We ran PBEsol on a (0001) film of InTi3 (film thickness ~7 Å) and found that its density of states N(E) averaged over approximately E_F ± 0.2 eV is 2.212 states/eV per atom.
When ordered PtGe0.5Si0.5 (Pmn21, orthorhombic) is calculated with PBEsol, the unit cell dimension a is 3.627 angstrom, the b is 5.707 angstrom, the cell length c is 6.015 angstrom, the mass per unit volume is 13.10 g cm⁻³, the mean nearest-neighbor separation is 2.461 angstrom and the smallest interatomic separation is 2.424 angstrom.
When a zinc metasilicate(001) slab (C2/m, monoclinic) (slab thickness = 5.5 Å) is calculated with WC, the E_vac − E_CBM is 4.39 eV.
When a sheet of ordered HfS0.5SeTe0.5 (Pm, monoclinic) (layer number N = 1) is calculated with r2SCAN+D3(BJ), the formation energy is -1.41 eV/atom.
When a sheet of ordered BiSbSe0.5STe1.5 is calculated with RPBE+D3, the E_mix (reference: Bi2Sb2Se3Te3 and Bi2Sb2S3Te3 sheets of the same type) is -1.934 meV per atom.
We ran r²SCAN on a neutral Pt-on-Bi antisite in La3Pt3Bi4 (I-43d) (40-atom cell) and found that its mean radial displacement of the defect's first coordination shell (positive outward) is 0.013 angstrom and its maximum host-atom displacement is 0.155 angstrom.
We ran LDA on a Sb-for-Se substitution (Sb(Se)) in Hf2S5SeZr (P3m1, trigonal) (1 out of 4) (remark: doubtful: the moment doesn't fit the electron count, so bands are partly filled on this k-mesh) and found that its total spin magnetic moment of the cell is 0.556 μ_B and its max. atomic spin moment m_s is 0.104 μ_B.
We ran PET-OMat-S (machine-learned potential) on the (11-20) surface of Ba2N (R-3m) (9.8 Å film) and found that its surface energy per unit area is 0.21 J m⁻².
We ran PBEsol on an Au2InSn(100) slab (Pmn21, orthorhombic) (slab thickness = 6.1 Å) and found that its mean nearest-neighbor separation is 2.752 angstrom, its film thickness t from the outermost nuclear positions is 4.422 angstrom and its smallest interatomic separation is 2.735 angstrom.
We ran optB88-vdW on an ordered NbAs0.5P0.5(010) slab (Imm2, orthorhombic) (slab thickness = 5.1 Å) (remark: doubtful: it includes the strain energy of another functional's geometry) and found that its surface energy per unit area is 2.64 J m⁻².
We ran PBE on a L12 Fe3Ge(111) slab (slab thickness = 10.5 Å) and found that its surface energy per unit area is 1.51 J m⁻².
When a Ga-for-Co substitution (Ga(Co)) in Co2NiRuSi8 (P4/mmm, tetragonal) (1 out of 4) is calculated with r²SCAN, the density of states N(E) averaged over approximately E_F ± 0.4 eV is 0.248 states/eV per atom.
When a sheet of ordered W0.5Mo0.5VO5 (P-4, tetragonal) (layer number N = 1) is calculated with PBE, the net magnetization is 0.14 μB/atom.
We ran PBE on a (010) film of titanium monosilicide (ca. 8 Å thick, outermost titanium exchanged for zirconium) and found that its electron work function is 3.30 eV.
We ran r²SCAN on the (11-20) surface of delafossite LaCuO2 (R-3m) (3.8 Å film) and found that its E_vac − E_VBM is 4.19 eV.
We ran LAK on a neutral Al vacancy (V(Al)) (next to 3 P and 1 Sb) in ordered AlP0.5Sb0.5 (R3m, rhombohedral) (pure-element reservoirs, 28-atom supercell) (remark: doubtful: it includes the strain energy of another functional's geometry) and found that its formation enthalpy is 3.51 eV.